Computed values

[r2SCAN] amorphous InGaZnO4 (a-InGaZnO4), Zn atom (bonded to 4 O; 2.69 Å from the defect) at an O vacancy (charge 0; the missing O was bonded to 2 In and 1 Zn; nearest metals Zn at 1.7 Å, In at 1.8 Å, In at 2.2 Å, Zn at 2.7 Å and Zn at 3.1 Å) (remark: such values missed their lab check; a learned potential made the glass): C_Q (e²qQ/h) of ⁶⁷Zn = 24.5 MHz, EFG asymmetry parameter η = 0.44